First-principles data

* CaYCu2Ga4 [Amm2], (110) slab, 7.1-Å-thick slab: DFT (PBEsol) surface energy σ 1.31 J/m²
* MgZn3Se3Te [R3m], (11-20) slab, 8.2-Å-thick slab: r2SCAN meta-GGA surface energy σ 0.38 J/m²
* MgSeO4 [I-4], (100) slab, 13.5-Å-thick slab: r2SCAN meta-GGA surface energy σ 0.42 J/m²
* FrICl2 [R-3m], (10-10) slab, 10.9-Å-thick slab: SG4 surface energy σ 0.07 J/m²
* 2H-Ag, (10-11) slab, 8.8-Å-thick slab: HSE06 hybrid DFT (remark: doubtful: it includes the strain energy of another functional's geometry) surface energy σ 0.82 J/m² [measured: Ag (Fm-3m): mean surface energy = 1.14 J/m² (crystal-vapour)]
* BaAu2SnS4 [I222], (010) slab, 7.7-Å-thick slab: MS0 (remark: doubtful: it includes the strain energy of another functional's geometry) surface energy σ 0.09 J/m²
* ZnAlNO [Pca21], (100) slab, 13.7-Å-thick slab: LDA+U (remark: doubtful: it includes the strain energy of another functional's geometry) surface energy σ 1.78 J/m²
* Ba2Si [Pnma], (001) slab, 10.0-Å-thick slab: r2SCAN+D3(BJ) surface energy σ 0.53 J/m²
* Sn2GeSiO8 [Imm2], (010) surface, 9.7 Å film: MACE-MPA-0+D3(BJ) (machine-learned potential) surface energy σ 1.22 J/m²
* Hf2As [P-62m], (10-10) slab, 12.5-Å-thick slab: PET-OMAD-S (machine-learned potential) surface energy σ 1.52 J/m²
* Ruddlesden–Popper K2NiF4, (001) slab, 6.5-Å-thick slab: r2SCAN+rVV10 (remark: not the ground state) surface energy σ 0.30 J/m²
* Fe3Ni [R-3m], (0001) slab, 6.5-Å-thick slab: r2SCAN+rVV10 surface energy σ 2.99 J/m²
* CsBr [P63/mmc], (11-20) slab, 12.4-Å-thick slab: HSE06 hybrid DFT surface energy σ 0.16 J/m²
* Y2Sc2AlN5 [C2/m], (110) slab, 12.1-Å-thick slab: r2SCAN meta-GGA surface energy σ 2.17 J/m²
* Hg3STe2 [Cmc21], (100) slab, 20.0-Å-thick slab: HSE06 hybrid DFT (remark: doubtful: it includes the strain energy of another functional's geometry) surface energy σ 0.07 J/m²
* Sc2NS [P63/mmc], (11-20) slab, 5.0-Å-thick slab: HSE06 hybrid DFT (remark: doubtful: it includes the strain energy of another functional's geometry) surface energy σ 1.72 J/m²